Simulation summary

| compound | space group | functional | shear modulus (Hill average) [GPa] | Young's modulus (Hill average) [GPa] | elastic constant C11 [GPa] | elastic constant C12 [GPa] | elastic constant C13 [GPa] | elastic constant C33 [GPa] |
|---|---|---|---|---|---|---|---|---|
| trigonal SnCsSbBr6 | P312 | PET-OMat-S (machine-learned potential) | 2.84 | 7.71 | 16.86 | 11.54 | 6.51 | 8.06 |